{"compound": "Sc5Sn2Sb", "space_group": "No. 140", "system": "neutral V_Sc (14-fold site), 32-atom cell, chemical potentials of the pure elements", "method": "DFT-r2SCAN", "defect formation energy [eV]": 1.53}
{"compound": "Cd8S3Se5", "space_group": "P3m1", "system": "neutral Se vacancy (site 1 of 5), 48-atom cell, from the pure elements", "method": "r2SCAN+SOC", "remark": "doubtful: it includes the strain energy of another functional's geometry", "defect formation energy [eV]": 3.17}
{"compound": "ZrPt2Se4Te2", "space_group": "P3m1", "system": "neutral Zr vacancy, 36-atom cell, from the pure elements", "method": "HSE06+D3(BJ)", "remark": "doubtful: it includes the strain energy of another functional's geometry", "defect formation energy [eV]": 5.55}
{"compound": "Ti2CGe", "space_group": "No. 166", "system": "neutral Ge_Ti, 28-atom cell, chemical potentials of the pure elements", "method": "DFT (LDA)", "remark": "doubtful: it includes the strain energy of another functional's geometry", "defect formation energy [eV]": 3.73}
{"compound": "HgGeF6", "space_group": "R-3", "system": "neutral F vacancy, 32-atom cell, from the pure elements", "method": "DFT-HSE06", "remark": "doubtful: it includes the strain energy of another functional's geometry", "defect formation energy [eV]": 4.16}
{"compound": "MnCoPd6", "space_group": "No. 123", "system": "neutral V_Pd (next to 4 Mn and 8 Pd), 32-atom cell, chemical potentials of the pure elements", "method": "DFT-HSE06", "remark": "doubtful: it includes the strain energy of another functional's geometry", "defect formation energy [eV]": 1.48}
{"compound": "PdPtGe", "space_group": "No. 186", "system": "neutral V_Pd, 36-atom cell, chemical potentials of the pure elements", "method": "DFT-r2SCAN", "defect formation energy [eV]": 0.97}
{"compound": "Ti2Rh", "space_group": "Cmcm", "system": "neutral Rh vacancy, 36-atom cell, Ti-rich", "method": "BEEF-vdW", "remark": "doubtful: it includes the strain energy of another functional's geometry", "defect formation energy [eV]": 0.98}
{"compound": "Zr3RuZn2", "space_group": "No. 164", "system": "neutral Zn_Ru, 36-atom cell, chemical potentials of the pure elements", "method": "DFT-r2SCAN", "defect formation energy [eV]": 0.40}
{"compound": "In2BAs3", "space_group": "P3m1", "system": "neutral As vacancy (site 1 of 6), 48-atom cell, from the pure elements", "method": "DFT-PBEsol", "defect formation energy [eV]": 1.49}
{"compound": "Zr3TiSeTe7", "space_group": "P3m1", "system": "neutral Ti-on-Te antisite (site 2 of 7), 36-atom cell, from the pure elements", "method": "DFT (LDA)", "remark": "doubtful: it includes the strain energy of another functional's geometry", "defect formation energy [eV]": 3.53}
{"compound": "ordered PbS0.125Se0.875", "space_group": "No. 47", "system": "neutral S_i, 32-atom cell, chemical potentials of the pure elements", "method": "DFT-r2SCAN", "defect formation energy [eV]": 1.38}
{"compound": "MnCoAl12", "space_group": "Amm2", "system": "neutral Al vacancy (next to 10 Al and 1 Co), 28-atom cell, from the pure elements", "method": "r2SCAN-L", "remark": "doubtful: it includes the strain energy of another functional's geometry", "defect formation energy [eV]": 0.20}
{"compound": "Sr3Ir4Sn4", "space_group": "No. 121", "system": "neutral V_Sn, 33-atom cell, chemical potentials of the pure elements", "method": "DFT-HSE06", "remark": "doubtful: it includes the strain energy of another functional's geometry", "defect formation energy [eV]": 3.20}
{"compound": "WIr3", "space_group": "Pm-3m", "system": "neutral Ir-on-W antisite, 32-atom cell, W-rich", "method": "DFT-HSE06", "remark": "doubtful: it includes the strain energy of another functional's geometry", "defect formation energy [eV]": 1.57}
{"compound": "YGaGe", "space_group": "No. 156", "system": "neutral Ga_Ge, 24-atom cell, chemical potentials of the pure elements", "method": "PET-OMat-S (machine-learned potential)", "defect formation energy [eV]": -0.16}
{"compound": "Hf3N", "space_group": "No. 182", "system": "neutral Ne_i, supercell size: 24 atoms, chemical potential limit: Hf-rich", "method": "DFT-r2SCAN", "defect formation energy [eV]": 4.90}
{"compound": "TaNbCo5Ni", "space_group": "No. 123", "system": "neutral Nb_Co (next to 6 Co, 2 Nb, 2 Ni and 2 Ta), 32-atom cell, chemical potentials of the pure elements", "method": "MACE-MPA-0 (machine-learned potential)", "defect formation energy [eV]": 1.48}
{"compound": "Ga7AsSb6", "space_group": "No. 44", "system": "neutral Sb_Ga (site 2 of 4), 28-atom cell, chemical potentials of the pure elements", "method": "DFT-HSE06", "remark": "doubtful: it includes the strain energy of another functional's geometry", "defect formation energy [eV]": 2.28}
{"compound": "CdZnSnSe4", "space_group": "No. 82", "system": "neutral V_Sn, 35-atom cell, chemical potentials of the pure elements", "method": "AM05", "remark": "doubtful: it includes the strain energy of another functional's geometry", "defect formation energy [eV]": 3.65}
{"compound": "Cd3Zn4Se7", "space_group": "R3", "system": "neutral Zn vacancy (site 2 of 2), 42-atom cell, from the pure elements", "method": "DFT-r2SCAN", "remark": "doubtful", "defect formation energy [eV]": 3.66}
{"compound": "TiNb3Co7Cu", "space_group": "No. 8", "system": "neutral V_Nb (next to 9 Co, 3 Cu, 3 Nb and 1 Ti), 36-atom cell, chemical potentials of the pure elements", "method": "DFT (LDA)", "remark": "doubtful: it includes the strain energy of another functional's geometry", "defect formation energy [eV]": 2.50}
{"compound": "Ti8PdNi3", "space_group": "No. 123", "system": "neutral Pd_Ti (site 2 of 4), 48-atom cell, chemical potentials of the pure elements", "method": "DFT-r2SCAN", "remark": "doubtful", "defect formation energy [eV]": 0.03}
{"compound": "Ti6Bi2As", "space_group": "P31m", "system": "neutral Bi vacancy, 27-atom cell, from the pure elements", "method": "DFT-HSE06", "remark": "doubtful: it includes the strain energy of another functional's geometry", "defect formation energy [eV]": 3.44}